Simulation summary

Formula; Symmetry; Theory; Remark; Highest zone-center phonon [cm-1]
Mo2CrRuN4; P3m1; PBEsol; without LO-TO splitting; 640
MgHfPtZn intermetallic; F-43m; PET-OMAD-S (machine-learned potential); without LO-TO splitting; 272
ZrTa₂WC₄ (zirconium tantalum tungsten carbide); I-4m2; PET-MAD-S 1.6 (machine-learned potential); without LO-TO splitting; 649
BaPdZn₂ intermetallic; Cmcm; SevenNet-0 (machine-learned potential); "doubtful: it relaxed to a cell whose proportions differ from the given one's by over 8%; without LO-TO splitting"; 166
Ti₅Fe₄Rh intermetallic; P4/mmm; r2SCAN; "doubtful; without LO-TO splitting"; 336
LaNiCuSi₂ (lanthanum nickel copper silicide); P4/nmm; PBEsol; without LO-TO splitting; 334
NbIrIn; P-62m; PET-OMat-S (machine-learned potential); without LO-TO splitting; 216
NaAlP2Se6; C2; MACE-MPA-0+D3(BJ) (machine-learned potential); without LO-TO splitting; 460
Ti₂CoNi₂Si₄ (titanium cobalt nickel silicide); P3m1; PBEsol; without LO-TO splitting; 361
Cs₂LiIrBr₆ (cesium lithium iridium bromide); P-3m1; PBEsol; without LO-TO splitting; 274
Cs₂ZnSnTe₄ (cesium zinc tin telluride); I-42m; PBEsol; without LO-TO splitting; 196
Ba₂MgSeO₆; Fm-3m; SevenNet-l3i5 (machine-learned potential); without LO-TO splitting; 623
In₄SbSe₃; I4/mmm; PBEsol; without LO-TO splitting; 159
FeNi₅ intermetallic; Cmmm; PBEsol; without LO-TO splitting; 291
RuRhAlSi (ruthenium rhodium aluminum silicide); F-43m; PET-MAD-S 1.6 (machine-learned potential); without LO-TO splitting; 340
Y2CoZn; P4/mmm; MACE-MPA-0 (machine-learned potential); without LO-TO splitting; 160
InGa3N2Sb2; R3m; PET-MAD-S 1.6 (machine-learned potential); without LO-TO splitting; 607
In₂Ga₃PAs₄; Imm2; PET-OMat-S+D3(BJ) (machine-learned potential); without LO-TO splitting; 321
YNiAl₄Ge₂ (yttrium nickel aluminum germanide); R-3m; SevenNet-0 (machine-learned potential); without LO-TO splitting; 321
ScCuOS; R-3m; MACE-MPA-0+D3(BJ) (machine-learned potential); without LO-TO splitting; 444
V₂CS₂; P-3m1; rVV10; without LO-TO splitting; 596
CsSnBi intermetallic; P6₃mc; PET-MAD-S 1.6 (machine-learned potential); without LO-TO splitting; 134
CoCu8; I4/mmm; PBEsol; without LO-TO splitting; 243
FeCo₃Pd₂ intermetallic; P3m1; r2SCAN; without LO-TO splitting; 296
Rb₂SbF₅ (rubidium pentafluoroantimonate); Cmcm; PBEsol; without LO-TO splitting; 524
K₃NbO₂S₂; Fmm2; MACE-MPA-0 (machine-learned potential); without LO-TO splitting; 800
Y₃Sb₂Se; P-3m1; PET-OMAD-S (machine-learned potential); without LO-TO splitting; 187
BiSb3Se6; P21/m; MACE-MPA-0 (machine-learned potential); without LO-TO splitting; 201
Ca2AgGa5; Cmcm; PET-MAD-S 1.6 (machine-learned potential); without LO-TO splitting; 227
InPS₂Se₂; C2; PBEsol; without LO-TO splitting; 532
V5Ir4Pt; P4/mmm; SevenNet-l3i5 (machine-learned potential); without LO-TO splitting; 269
Ca2Cu2Ga; C2/c; PBEsol; without LO-TO splitting; 211